{"compound": "SiClCH2CHCH2 adsorbed on Ni-terminated δ-Ni2Si(100) (axes b < a < c)", "method": "optB88-vdW//rev-vdW-DF2", "remark": "the same calculation in rev-vdW-DF2 missed its lab check", "formation energy with CH4(g), SiH4(g), HCl(g) and H2(g) as reference species [eV]": 0.17}
{"compound": "8-formula-unit SrTiO3 perovskite supercell with 4 La substituted for Sr and 4 Al for Ti", "system": "one quasi-random cell, stress-free, space group Cc", "method": "r2SCAN+rVV10", "remark": "not checked against measurements", "average distance from Sr to its bonded neighbors [Å]": 2.705, "shortest Sr bond length [Å]": 2.574, "effective coordination number (ECoN) of Sr": 11.2, "maximum Sr displacement from the ideal position [Å]": 0.09, "average distance from La to its bonded neighbors [Å]": 2.648, "shortest La bond length [Å]": 2.508}
{"compound": "amorphous SiO2 surface with an OH density of 4.1 nm⁻²", "system": "reaction O-H* + HfCp2Cl2 → O-Hf(C5H5)2Cl* + HCl (HfCp2Cl2 = dichlorobis(cyclopentadienyl)hafnium) at a full inhibitor layer of bis(dimethylamino)dimethylsilane (bound by SiMe2(NMe2)2 + H* → SiC4H12N* + C2H7N; 2.1 per nm²), less one molecule per cell,, at a gas pressure of 10 Pa, in a 1.45 nm² simulation cell", "method": "transition-state theory on optB88-vdW//r2SCAN+rVV10", "remark": "not checked against measurements; one patch of a glass that a learned potential made; the reference layer relaxed to a lower form; the slab has a lower form; with estimated vibrations", "Arrhenius activation energy of the reaction from the adsorbed state at 250 °C [eV]": 1.15, "log10 of the first-order rate constant for reaction of the adsorbed species, in s⁻¹, at 250 °C": 0.6, "log10 of the reverse rate constant in s⁻¹ at 250 °C": 7.1, "log10 γ (γ = reaction probability per collision) at 250 °C": -7.4}
{"compound": "Al–Ga co-doped polar o-phase Hf0.5Zr0.5O2 (Pca2_1) with Al on 3.12% and Ga on 3.12% of cation sites, compensated by vacancies on 1.56% of O sites", "system": "no applied stress, one quasirandom Hf15Zr15AlGaO63 supercell, lowest-energy route found for polarity inversion of 32 f.u., path unconstrained", "method": "r2SCAN+rVV10", "remark": "not checked against measurements", "ferroelectric switching barrier [meV per formula unit]": 31.0}
{"compound": "the aqueous oxidation of the In-P bond of In(OH)2(H2O)-PH2 (a cluster model of InP) by H2O2 with H3O⁺", "system": "3 further explicit waters, etchant at 1 mol/L, its parts already together, multistep oxidation", "method": "ωB97M-V/C-PCM//B3LYP-D4", "remark": "this method missed its lab check; includes the metal's uptake of water; the metal may hold too few waters", "Gibbs free energy of the reactant complex relative to the separated reactants at 25 °C [kJ/mol]": -64.7, "Gibbs energy of the first intermediate relative to the separated reactants (with the bond whole and no new group other than water on the metal after the oxidant has split, 25 °C) [kJ/mol]": -381.1, "Gibbs energy of the second intermediate relative to the separated reactants (with the bond whole and a new group other than water on the metal after the oxidant has split, 25 °C) [kJ/mol]": -377.0, "relative Gibbs energy of the third transition state (In-O bond formation, 25 °C, separated reactants = 0) [kJ/mol]": -370.6, "Gibbs energy of the third intermediate relative to the separated reactants (with the bond whole and a new group other than water on the metal after the oxidant has split, 25 °C) [kJ/mol]": -387.6, "ΔG(TS4) vs. separated reactants (In–P cleavage, 25 °C) [kJ/mol]": -353.1}
{"compound": "tantalum silicide (TaSi2)", "space_group": "P6_222", "system": "Ti on the Ta site (TiTa)", "method": "optB86b-vdW on r2SCAN geometries", "remark": "not checked against measurements", "Ti impurity formation energy, referenced to bulk Ti and bulk Ta [eV]": -0.44}
{"compound": "β-Si3N4(0001) (6.0 NH2/nm², 6.0 NH/nm²)", "system": "O atom (in C8H11O2Si; bonded to C and Si; one of 2 alike) of the adsorbed product of the step N-H* + SiPh(OMe)3 → N-SiPh(OMe)2* + MeOH, 0.67 nm⁻² coverage", "method": "r2SCAN ΔSCF on r2SCAN+rVV10 geometries", "remark": "not checked against measurements; the product may have lower forms", "core-level O 1s binding-energy shift (relative to O bonded to C and Si in gaseous SiPh(OMe)3) [eV]": -1.36, "initial-state part of the O 1s shift (relative to O bonded to C and Si in gaseous SiPh(OMe)3) [eV]": -0.41, "final-state (screening) part of the O 1s shift (relative to O bonded to C and Si in gaseous SiPh(OMe)3) [eV]": -0.95}
{"compound": "reaction Ru(EtCp)2* + H* → Ru(EtCp)* + EtCpH* on Ru(10-15)", "system": "EtCpH: 1-ethylcyclopentadiene", "method": "r2SCAN+rVV10//rev-vdW-DF2", "remark": "the same calculation in rev-vdW-DF2 missed its lab check; the saddle is only one stage's, and another may be higher; DFT didn't follow the whole path", "ΔE‡ from the separately adsorbed reactants [eV]": 1.33}